At the DFT (PBEsol) level, a (100)-oriented surface of orthorhombic Fe-Ni compound Fe₃Ni in Immm (8.6 Å film) shows a net moment of 2.19 μB/atom. At the DFT (r2SCAN) level, a (001) surface slab of RhNbO₄ (rhodium niobium oxide) (about 13 Å thick (on the ordered crystal's own axes), with Se for the outermost O) shows an electron affinity of 5.18 eV. According to hybrid DFT (HSE06), a (110)-oriented surface of tetragonal Zr-Ru-Rh compound Zr₄RuRh in P4/mmm (9.3 Å film) has a theoretical band gap of 0.00 eV. At the DFT (r2SCAN) level, tetragonal V-Mo-Fe compound VMoFe₂ in P4/mmm shows a volume of 12.1 Å³/atom. Experiment gives CdGeP2 (I-42d) a band gap of 1.72 eV (chalcopyrite, 300 K, direct, undoped). According to DD-r2SCANH, cadmium germanium phosphide chalcopyrite has a theoretical widest gap near the Fermi level of 1.608 eV and a theoretical gap between filled and empty levels of 1.608 eV. According to HSE06+D3(BJ), a neutral Ru vacancy in RuCl2Br in Cc (32-atom cell) has a density of states within about 0.4 eV of the Fermi level of 0.470 states/eV per atom. According to DFT (PBEsol), substitutional Au on the Pt site (Au_Pt) in skutterudite Pt₄SrGe₁₂ (25% Au) (remark: doubtful: the average over energy may be far from the value at the Fermi level itself, and can even change the other way) has a density of states within about 0.4 eV of the Fermi level of 0.437 states/eV per atom. According to DFT (r2SCAN), a (101̄1) surface slab of Pt₂B (platinum boride) (about 10 Å thick, with Pd for the outermost Pt) has a density of states within about 0.2 eV of the Fermi level of 0.320 states/eV per atom. According to SevenNet-l3i5 (machine-learned potential), the (100) surface of Sr2CdAs2 in Cmc21 (6.6 Å film) has a surface energy of 0.72 J/m2. At the BLYP level, Ni3AgIn2 in P-6m2 shows a density of states within about 0.4 eV of the Fermi level of 0.720 states/eV per atom. According to r2SCAN+SOC, a (100)-oriented surface of tetragonal Y-Ti-Nb-Ir compound YTiNbIr₂ in I4̄m2 (4.3 Å film) has a surface energy of 1.93 J/m2. At the vdW-DF2 level, the (100) surface of Fe2ZnAl in I-4m2 (7.2 Å film) shows a work function of 4.15 eV. At the MS0 level, a neutral P vacancy in In4PAsSb2 in P-4m2 (32-atom cell, from the pure elements) (remark: doubtful: it includes the strain energy of another functional's geometry) shows a defect formation energy of 2.32 eV. According to hybrid DFT (HSE06), a (112̄0)-oriented surface of trigonal SrMg₂P₂ (strontium magnesium phosphide) in P3̄m1 (6.4 Å film) has a theoretical smallest direct gap of 1.829 eV. According to optPBE-vdW, the (101) surface of LaNi4Ge2 in I4/mcm (13.1 Å film) has a density of states within about 0.2 eV of the Fermi level of 0.697 states/eV per atom. At the DFT (PBEsol) level, a (101̄0) surface slab of Co-Au-Sn compound Co₃AuSn₂ (about 11 Å thick (on the ordered crystal's own axes), with Bi for the outermost Sn) shows a density of states within about 0.2 eV of the Fermi level of 1.052 states/eV per atom, a spin polarisation near the Fermi level of -39.13 % and a largest spin moment on one atom of 1.332 μB.